Simulation summary

r²SCAN predicts that the (001) Ir2 Ni1 surface in I4/mmm (16.2 Å thin film) has a vacuum work function of 5.69 eV. HSEsol predicts that the (100) As2 Cu1 Pd7 surface in I4/mmm (7.9 Å thin film) has a vacuum work function of 4.74 eV. GGA-PBEsol gives the (001) Hf2 O1 surface in Pnnm (7.9 Å thin film) a vacuum work function of 3.37 eV. LDA gives a (11-20) surface slab of Cs1 F6 Pt1 (roughly 8 angstroms thick, using the ordered phase's crystallographic axes) a vacuum work function of 7.94 eV. OFR2 predicts that the (010) Al1 Ca2 Ga3 surface in Cm (9.0 Å thin film) has a vacuum work function of 3.71 eV. r²SCAN+D3(BJ)-ATM+SOC predicts that the (101) surface of Nb2Pt in I4/mcm (10.0 Å film) has a vacuum work function of 4.33 eV. GGA-PBEsol predicts that the (101) Co1 Fe4 Ga1 surface in P4/mmm (10.8 Å thin film) has a vacuum work function of 4.24 eV. GGA-PBEsol predicts that the (010) Pd1 Si1 Ti1 surface in Pnma (7.5 Å thin film) has a vacuum work function of 4.52 eV.